We ran TASK on substitutional nitrogen (N_O) near the interface in an amorphous Al2O3-on-In3GaZn2O8 stack, both layers amorphous (6.9 Å into the amorphous In3GaZn2O8 from interface 1) (remark: one site in one model; a metastable level in HSE06; the glass itself may hold the carrier; includes a wider rearrangement of the stack; the same calculation in HSE06 missed its lab check) and found that its transition level above valence band of amorphous In3GaZn2O8 (+3/+2) is 1.18 eV, its transition level above valence band of amorphous In3GaZn2O8 (+2/+1) is 0.88 eV and its transition level above valence band of amorphous In3GaZn2O8 (+1/0) is 0.78 eV. We ran TASK on substitutional indium (In_Hf) near the interface in an amorphous HfO2-on-In3GaZn2O8 stack, both layers amorphous (0.0 Å into the amorphous In3GaZn2O8 from interface 1, at a site bonded to 6 O) (remark: one site in one model; one charge is only metastable; the glass itself may hold the carrier; the same calculation in HSE06 missed its lab check) and found that its transition level above valence band of amorphous In3GaZn2O8 (0/-1) is -0.20 eV.